formula & space group & functional & atomic volume [Å³ per atom] \\
\hline
Ba5S4Te & Immm & HSE & 35.0 \\